DFT results

Calculations on the manganese–zinc complex (MnGa–ZnGa) in wurtzite gallium nitride (P6_3mc, #186) (charge -1, spin 2, about Cs symmetry, nucleus: Ga with 4 N at 1.93 to 1.95 Å, 3.21 Å from the atom with the most spin, mean of 2 alike) with HSE06 (remark: the isotropic part lacks core polarization) yield an isotropic hyperfine parameter a(⁶⁹Ga) of 14.0 MHz and a ⁶⁹Ga anisotropic hyperfine parameter b (A∥ = a + 2b) of 0.82 MHz.